Q: What does r²SCAN+rVV10 give for a neutral O vacancy (site 2 of 2) in As2OS2 in P1 (30-atom cell, from the pure elements)?
A: The defect formation energy is 2.78 eV.

Task: estimate the r2SCAN result for a neutral vacancy on the yttrium sublattice (site 2 of 2) in tetragonal ordered YSc2.5In0.5N4 in No. 123 (32-atom cell, from the pure elements).
Answer: defect formation energy 9.60 eV